DFT results

- CaPd3B (P4mm): PBEsol D(E) averaged from about 0.2 eV below to about 0.2 eV above EF 0.377 states/eV per atom
- LaCu2B2C (#139), using the LaIr2B2C cell parameters: r2SCAN+SOC D(E) averaged from about 0.2 eV below to about 0.2 eV above EF 0.425 states/eV per atom
- W2NbB2 (tungsten niobium boride) (#127): LAK D(E) averaged from about 0.2 eV below to about 0.2 eV above EF 0.455 states/eV per atom
- HfSnS2Se2 (#8), -4.5% [001] uniaxial strain: GAM D(E) averaged from about 0.2 eV below to about 0.2 eV above EF 0.078 states/eV per atom